Computed values

Q: What does PBEsol give for a Ti$_{3}$Ir$_{2}$NiInAl$_{2}$(010) slab (Amm2) (18.7 Å thick)?
A: The surface energy is 2.80 J/m2.

Q: What does r2SCAN give for a BaMnP$_{2}$Se$_{8}$(10$\bar{1}$0) slab (P$\bar{3}$) (10.5 Å thick)?
A: The surface energy is 0.12 J/m2.

Q: What does rev-vdW-DF2 give for the (10-10) surface of Y3Ag2Al (P-3m1) (4.4 Å film) (remark: doubtful: it includes the strain energy of another functional's geometry)?
A: The surface energy is 1.24 J/m2.

Task: estimate the rev-vdW-DF2 result for a CrFe$_{2}$Al(110) slab (P4/mmm) (3.9 Å thick) (remark: doubtful: it includes the strain energy of another functional's geometry).
Answer: surface energy 2.54 J/m2

Task: estimate the MACE-MPA-0 (machine-learned potential) result for the (001) surface of LuNiAl2 (Cmcm) (6.8 Å film).
Answer: surface energy 1.65 J/m2

Q: What does PBEsol give for a La$_{4}$AgAl(101) slab (P4/mmm) (10.9 Å thick)?
A: The surface energy is 1.04 J/m2.

Q: What does vdW-DF2 give for the (101) surface of K2MnCl4Br2 (I4/mmm) (22.6 Å film) (remark: doubtful: it includes the strain energy of another functional's geometry)?
A: The surface energy is 0.15 J/m2.

Q: What does MACE-MPA-0 (machine-learned potential) give for the (101) surface of Gd2O2Te (I4/mmm) (3.7 Å film)?
A: The surface energy is 0.84 J/m2.

Task: estimate the r2SCAN result for a FeRh$_{2}$In(110) slab (Fm$\bar{3}$m) (4.4 Å thick).
Answer: surface energy 1.59 J/m2

Task: estimate the HSE06 result for a Sr$_{2}$Ag$_{3}$In$_{6}$(10$\bar{1}$0) slab (P$\bar{6}$2m) (21.9 Å thick) (remark: doubtful: it includes the strain energy of another functional's geometry).
Answer: surface energy 0.67 J/m2

Task: estimate the r2SCAN result for the (11-20) surface of RbLaSe2 (R-3m) (13.2 Å film).
Answer: surface energy 0.59 J/m2

Q: What does optB88-vdW give for the (11-20) surface of Hf2TaC2N (P3m1) (4.8 Å film) (remark: doubtful: it includes the strain energy of another functional's geometry)?
A: The surface energy is 3.63 J/m2.

Q: What does r²SCAN+SOC give for a Ba$_{2}$SnBi$_{2}$(001) slab (Immm) (10.2 Å thick)?
A: The surface energy is 0.71 J/m2.

Task: estimate the N12 result for a RuCuZn$_{2}$(110) slab (Fm$\bar{3}$m) (8.3 Å thick) (remark: doubtful: it includes the strain energy of another functional's geometry).
Answer: surface energy 1.57 J/m2

Task: estimate the r2SCAN result for a Ba$_{4}$Mg$_{5}$La(110) slab (P4/mmm) (8.9 Å thick).
Answer: surface energy 0.50 J/m2

Task: estimate the PET-OMat-S (machine-learned potential) result for a Ba$_{3}$As(11$\bar{2}$0) slab (R$\bar{3}$m) (6.9 Å thick).
Answer: surface energy 0.32 J/m2

Task: estimate the r2SCAN result for the (100) surface of ScAlGe (Cmcm) (5.9 Å film).
Answer: surface energy 1.36 J/m2

Task: estimate the LDA result for an ordered Cd$_{0.5}$Hg$_{0.5}$S$_{0.5}$Se$_{0.5}$(100) slab (Pmn2$_{1}$) (4.2 Å thick) (remark: doubtful: it includes the strain energy of another functional's geometry).
Answer: surface energy 0.30 J/m2

Q: What does optB88-vdW give for a Ti$_{3}$Se$_{4}$(010) slab (C2/m) (6.9 Å thick) (remark: doubtful: it includes the strain energy of another functional's geometry)?
A: The surface energy is 0.95 J/m2.

Task: estimate the PBEsol result for the (001) surface of NaVF4 (P21/c) (7.3 Å film).
Answer: surface energy 0.51 J/m2

Q: What does revTPSS give for an YMoN$_{3}$(010) slab (P2$_{1}$/m) (7.3 Å thick) (remark: doubtful: it includes the strain energy of another functional's geometry)?
A: The surface energy is 1.12 J/m2.

Task: estimate the PET-MAD-S 1.6 (machine-learned potential) result for a MgPd$_{2}$As(001) slab (Pnma) (5.6 Å thick).
Answer: surface energy 1.05 J/m2

Task: estimate the PET-OMat-S (machine-learned potential) result for a Co$_{2}$NiAl(11$\bar{2}$0) slab (R3m) (6.4 Å thick).
Answer: surface energy 1.90 J/m2

Task: estimate the rev-vdW-DF2 result for the (100) surface of Ca2Pd2Ga (C2/c) (9.5 Å film) (remark: doubtful: it includes the strain energy of another functional's geometry).
Answer: surface energy 1.04 J/m2

Q: What does HSE06 give for a WCr(001) slab (Imma) (4.3 Å thick) (remark: doubtful: it includes the strain energy of another functional's geometry)?
A: The surface energy is 3.52 J/m2.

Q: What does MACE-MPA-0 (machine-learned potential) give for an ordered Mg$_{0.5}$Cd$_{0.25}$Hg$_{0.25}$Se(11$\bar{2}$0) slab (P3m1) (8.6 Å thick)?
A: The surface energy is 0.28 J/m2.

Q: What does PBEsol give for the (10-10) surface of Pd6Sn2Si (P-62m) (12.0 Å film)?
A: The surface energy is 1.42 J/m2.

Q: What does PET-OMAD-S (machine-learned potential) give for the (100) surface of LaIrSn3 (I4mm) (11.9 Å film)?
A: The surface energy is 0.76 J/m2.

Task: estimate the r²SCAN+D3(BJ) result for a CaBiO$_{3}$(010) slab (P2$_{1}$/c) (12.0 Å thick).
Answer: surface energy 0.83 J/m2

Q: What does HISS give for a Sr$_{2}$SnO$_{4}$(110) slab (Cmce) (5.2 Å thick) (remark: doubtful: it includes the strain energy of another functional's geometry)?
A: The surface energy is 1.20 J/m2.

Q: What does HSE06 give for the (100) surface of SrMgPdSi2 (I-4m2) (8.5 Å film) (remark: doubtful: it includes the strain energy of another functional's geometry)?
A: The surface energy is 1.06 J/m2.

Q: What does PBEsol give for an YCu$_{2}$Ga$_{2}$(100) slab (P4/nmm) (4.0 Å thick)?
A: The surface energy is 1.41 J/m2.